Crystal & Space group & System & Functional & Remark & Result \\
\hline
hexagonal ordered W₀.₅Mo₀.₅Ru₃ & P6̄m2, No. 187 & - & LDA & - & electronic density of states near the Fermi level (within about 0.2 eV) 0.976 states/eV per atom \\
cubic lead titanium oxide & - & started as Pm-3m & GW (G0W0@PBE) & - & computed lowest direct bandgap 2.840 eV \\
InSbSe₃ & - & sheet, on the lattice of BiSbSe3 & PBE & doubtful & hole effective mass (harmonic mean over directions) 0.414 m₀ \\
LaPd2As2 & I4/mmm & +1.5% biaxial strain in the (001) plane & r2SCAN & - & volume 19.8 Å3/atom \\